Computed values

NaAg3I4 in P-43m, no. 215 | PBE | hole mass (harmonic mean over directions) 0.593 m_e | shear modulus (Hill average) 3.92 GPa | Young's modulus (Hill average) 11.07 GPa | highest zone-centre vibration of the computed cell 144.3 cm⁻¹ | energy of mixing from AgI and NaI in the F-43m structure 5.033 meV/atom
Sc4AlN5 in I4/m, (110) surface, 4.9 Å film | PBEsol | calculated band gap 1.37 eV
ordered Sc0.5Al0.5N (110) surface in P4/mmm, no. 123, 8.7 Å thick | r2SCAN | electron affinity 1.94 eV
Ru2Ni3PtAl6 in Cm, no. 8 | r2SCAN | mean distance from Ni to its 14 nearest neighbours 2.707 Å | mean distance from Pt to its 14 nearest neighbours 2.727 Å